formula; symmetry; case; functional; remark; result
rhombohedral ZnMgO₂; R3̄m, #166; +1% biaxial strain in the (0001) plane; rigid-ion Morse (force field); -; "strain energy 2.084 meV per atom; mean biaxial stress (tension positive) 3.538 GPa"
monoclinic ZnCdP₂S₆; C2, #5; -2% biaxial strain in the (001) plane; PET-OMat-S+D3(BJ) (machine-learned potential); -; "strain energy 7.318 meV per atom; mean biaxial stress (tension positive) -2.925 GPa"
tetragonal BST50; P4/mmm, #123; +1.2% biaxial strain in the (100) plane; PBEsol; -; "strain energy 3.611 meV per atom; mean biaxial stress (tension positive) 4.135 GPa"
hexagonal SiGe; P6̄m2, #187; +2.4% biaxial strain in the (10-10) plane; GFN1-xTB (tight binding); -; "strain energy 12.02 meV per atom; mean biaxial stress (tension positive) 3.349 GPa"
rhombohedral boron suboxide; R3̄m, #166; +1.6% uniaxial strain along [1-100]; PBEsol; -; "strain energy 3.102 meV per atom; uniaxial stress (tension positive) 8.737 GPa"
cubic WNiSrBaO₆; F4̄3m, #216; +1.6% uniaxial strain along [001], other dimensions held; PET-OMat-S (machine-learned potential); -; "strain energy 2.131 meV per atom; uniaxial stress (tension positive) 3.084 GPa"
cubic Heusler GaMn₃; -; -0.5% biaxial strain in the (001) plane; SevenNet-l3i5 (machine-learned potential); not the ground state; "strain energy 0.130 meV per atom; mean biaxial stress (tension positive) -0.336 GPa"
tetragonal PbSiGe₂; P4̄m2, #115; +1% uniaxial strain along [110], other dimensions held; PET-MAD-S 1.6 (machine-learned potential); -; "strain energy 0.662 meV per atom; uniaxial stress (tension positive) 0.837 GPa"